Calculated properties

At the r2SCAN molecular dynamics level, one impact of a neutral 25 eV Ne atom on Si3N4 (amorphous, rearranged, with NH2 and NH) (normal incidence, impact parameters 1.12 Å to N (4.2 Å deep) and 0.41 Å to Si (5.2 Å deep), slab at 0 K, depth measured from the topmost host atom, positive inward) (remark: one trajectory, not a mean; a learned potential made the glass) shows a gain in potential energy (at 0.8 fs) of 0.00 eV, a gain in potential energy (at 5 fs) of 0.02 eV, a gain in potential energy (at 9.3 fs) of 0.08 eV, a gain in potential energy (at 13.5 fs) of 0.17 eV, a gain in potential energy (at 17.7 fs) of 0.29 eV and a gain in potential energy (at 21.9 fs) of 1.03 eV.
At the r2SCAN molecular dynamics level, the recoil ejection of OH from the surface of hydroxylated anatase TiO2(001), with 4.7 terminal OH per nm² (single trajectory, recoil energy 5.724 eV, whole OH group kicked along the outward surface normal, 1 O–Ti bond to the surface, group's O atom 0.75 Å below the topmost atom, 1.28 nm² cell, 0 K) shows a gain in potential energy (at 6.93 fs) of 1.17 eV, a gain in potential energy (at 15.15 fs) of 2.55 eV, a gain in potential energy (at 24.15 fs) of 3.64 eV, a gain in potential energy (at 37.65 fs) of 4.45 eV and a gain in potential energy (at 54.15 fs) of 4.78 eV.
At the r2SCAN molecular dynamics level, the recoil ejection of CuI from the surface of clean Cu(111) surface after addition of 6.1 I/nm² (recoil of 5.973 eV along the outward normal given to the entire CuI group with the ligands it shares with neighbours, 9 Cu–Cu and 2 I–Cu surface bonds, Cu 2.22 Å beneath the top atom, cell area 0.66 nm², 0 K, one trajectory) shows a gain in potential energy (at 187.26 fs) of 3.62 eV, a gain in potential energy (at 229.11 fs) of 3.82 eV, a gain in potential energy (at 264.98 fs) of 3.94 eV, a gain in potential energy (at 312.81 fs) of 4.03 eV, a gain in potential energy (at 366.62 fs) of 4.30 eV and a gain in potential energy (at 438.37 fs) of 4.72 eV.
At the r2SCAN molecular dynamics level, the recoil ejection of S from the surface of monolayer MoS2 decorated with O at 5.7 per nm² (kick along the outward normal to the S atom, which has 2 S-Mo and 1 S-S bonds to the surface and lies 4.55 Å below the highest atom, 1.40 nm² cell at 0 K, one trajectory after a recoil of 6.802 eV) shows a gain in potential energy (at 96.85 fs) of 4.18 eV, a gain in potential energy (at 117.7 fs) of 4.07 eV and a gain in potential energy (at 138.7 fs) of 4.35 eV.
According to r2SCAN molecular dynamics, one impact of a neutral 5 eV F atom on free monolayer of h-BN (incident along the normal, on a line that passes 0.71 Å from B at the top and 0.73 Å from N at the top, slab at 0 K, depths below the host's highest atom, negative above it) (remark: one trajectory, not a mean) has a gain in potential energy (at 1.2 fs) of -0.47 eV, a gain in potential energy (at 9.6 fs) of -0.77 eV, a gain in potential energy (at 17.8 fs) of -0.72 eV, a gain in potential energy (at 27.7 fs) of 2.25 eV, a gain in potential energy (at 33.8 fs) of 0.69 eV and a gain in potential energy (at 74.4 fs) of 2.36 eV.
According to r2SCAN molecular dynamics, one impact of a neutral 50 eV Ar atom on a-SiO2 surface at a free OH coverage of 1.4 per nm² (incident along the normal, aimed at a point 0.1 Å from the highest Si atom, on a line that passes 1.28 Å from O at the top and 1.96 Å from H 0.1 Å above the top, slab at 0 K, depths below the host's highest atom, negative above it) (remark: one trajectory, not a mean; a learned potential made the glass) has a gain in potential energy (at 32.6 fs) of 16.34 eV, a gain in potential energy (at 49.2 fs) of 22.81 eV, a gain in potential energy (at 64.8 fs) of 24.69 eV, a gain in potential energy (at 79.8 fs) of 28.94 eV, a gain in potential energy (at 121.1 fs) of 31.27 eV and a gain in potential energy (at 365.2 fs) of 17.81 eV.
According to r2SCAN molecular dynamics, the recoil ejection of F from the surface of GaN(10-10) with one F on each top Ga and one H on each top N (one trajectory with 6.153 eV imparted along the outward normal to the topmost atom, F, held to the surface by 1 F-Ga bond, 0.99 nm² surface cell at 0 K) has a gain in potential energy (at 7.09 fs) of 1.33 eV, a gain in potential energy (at 15.47 fs) of 2.95 eV, a gain in potential energy (at 24.47 fs) of 4.01 eV, a gain in potential energy (at 37.97 fs) of 4.75 eV, a gain in potential energy (at 52.97 fs) of 5.13 eV and a gain in potential energy (at 69.47 fs) of 5.37 eV.
At the r2SCAN molecular dynamics level, the recoil ejection of NH from the surface of AlN(10-10), with one OH on each top Al and one H on each top N (kick along the outward normal to the group NH as a whole, which has 3 N-Al bonds to the surface and whose N lies 2.25 Å below the highest atom, 0.93 nm² cell at 0 K, one trajectory after a recoil of 10.84 eV) shows a gain in potential energy (at 4.67 fs) of 1.75 eV, a gain in potential energy (at 10.19 fs) of 5.40 eV, a gain in potential energy (at 17.66 fs) of 7.39 eV, a gain in potential energy (at 28.11 fs) of 8.01 eV, a gain in potential energy (at 42.34 fs) of 8.92 eV and a gain in potential energy (at 61.73 fs) of 9.79 eV.
At the r2SCAN molecular dynamics level, the recoil ejection of HfF from the surface of rearranged form of amorphous HfO2 with F, then modified (O replaced by 2 F: 1.7 per nm²) (single trajectory, 18.64 eV kick to the whole HfF group along the outward normal (5 Hf-O and 2 Hf-F surface bonds, Hf 3.35 Å below the topmost atom), 1.19 nm² surface cell at 0 K) (remark: may be off, as the trajectory didn't conserve energy well; a learned potential made the glass) shows a gain in potential energy (at 119.86 fs) of 10.39 eV, a gain in potential energy (at 146.58 fs) of 10.88 eV, a gain in potential energy (at 176.03 fs) of 11.66 eV, a gain in potential energy (at 203.44 fs) of 11.41 eV, a gain in potential energy (at 235.34 fs) of 12.17 eV and a gain in potential energy (at 267.12 fs) of 11.73 eV.
According to r2SCAN molecular dynamics, the recoil ejection of O from the surface of bare bixbyite Y2O3(111) (12.43 eV recoil of the topmost O atom (3 O-Y bonds to the surface) at 25° to the outward normal, random open azimuth, 1.94 nm² supercell, 0 K, one trajectory) has a gain in potential energy (at 52.48 fs) of 8.25 eV and a gain in potential energy (at 64.73 fs) of 8.51 eV.
According to r2SCAN molecular dynamics, the recoil ejection of O from the surface of clean Al(100) surface after addition of 3.1 O/nm² (outermost surface O, 3-fold coordinated to Al, one run after a 10.07 eV kick straight out along the normal, lateral cell area 1.27 nm², 0 K) has a gain in potential energy (at 57.08 fs) of 8.05 eV, a gain in potential energy (at 71.85 fs) of 8.28 eV and a gain in potential energy (at 88.15 fs) of 8.52 eV.
According to r2SCAN molecular dynamics, the recoil ejection of SiF3 from the surface of Si0.5Ge0.5(100)(2×1) with one H at each end of every dimer, after taking up 4.9 × 10¹⁴ HF/cm² (single trajectory, recoil energy 4.797 eV, whole SiF3 group kicked along the outward surface normal, 1 Si–Ge bond to the surface, group's Si atom 1.44 Å below the topmost atom, 1.22 nm² cell, 0 K) (remark: may be off, as the trajectory didn't conserve energy well) has a gain in potential energy (at 170.8 fs) of 3.06 eV and a gain in potential energy (at 227.8 fs) of 3.49 eV.
According to r2SCAN molecular dynamics, one impact of a neutral 5 eV Cl atom on bare TiN(100) slab (θ = 0°, aim point 0.1 Å from the topmost Ti, impact parameter 0.10 Å to an Ti at depth 0.2 Å and 0.10 Å to an N at depth 2.2 Å, T = 0 K, depth positive below the host's top atom, negative above) (remark: the total energy wasn't well conserved; one trajectory, not a mean) has a gain in potential energy (at 1.3 fs) of -2.80 eV, a gain in potential energy (at 10.8 fs) of -3.52 eV, a gain in potential energy (at 20 fs) of -3.64 eV, a gain in potential energy (at 31.2 fs) of 3.21 eV, a gain in potential energy (at 39.2 fs) of -1.14 eV and a gain in potential energy (at 57 fs) of 1.64 eV.
According to r2SCAN molecular dynamics, the recoil ejection of Si from the surface of OH/Si(111) at full coverage, one OH per surface Si atom (0 K, 1.15 nm² cell, one trajectory: Si kicked outward along the normal with 13.62 eV, 4 Si-Si bonds to the surface, 2.92 Å below the topmost atom) has a gain in potential energy (at 52.84 fs) of 8.74 eV, a gain in potential energy (at 64.84 fs) of 9.68 eV, a gain in potential energy (at 79.84 fs) of 10.58 eV, a gain in potential energy (at 97.84 fs) of 11.01 eV and a gain in potential energy (at 120.34 fs) of 11.08 eV.
According to r2SCAN molecular dynamics, one impact of a neutral 25 eV Ar atom on bare Ru(0001) plus 15.9 O/nm² (θ_i = 0°, b = 0.79 Å from O at +1.2 Å and 0.77 Å from Ru at 0 Å relative to the top, T_slab = 0 K, depth positive below the host's top atom and negative above) (remark: one trajectory, not a mean) has a gain in potential energy (at 56.9 fs) of 13.93 eV, a gain in potential energy (at 71.9 fs) of 15.62 eV, a gain in potential energy (at 86.9 fs) of 11.65 eV, a gain in potential energy (at 101.7 fs) of 14.93 eV, a gain in potential energy (at 142.2 fs) of 11.81 eV and a gain in potential energy (at 469.6 fs) of 6.45 eV.
According to r2SCAN molecular dynamics, the recoil ejection of Cl from the surface of rearranged form of bare β-Ga2O3(010), then modified (O replaced by 2 Cl: 0.7 per nm²) (kick along the outward normal to the Cl atom, which has 2 Cl-Ga bonds to the surface and is outermost, 1.37 nm² cell at 0 K, one trajectory after a recoil of 5.854 eV) has a gain in potential energy (at 9.45 fs) of 0.71 eV, a gain in potential energy (at 20.18 fs) of 1.79 eV, a gain in potential energy (at 32.43 fs) of 2.69 eV, a gain in potential energy (at 44.01 fs) of 3.23 eV, a gain in potential energy (at 59.67 fs) of 3.66 eV and a gain in potential energy (at 77.21 fs) of 3.97 eV.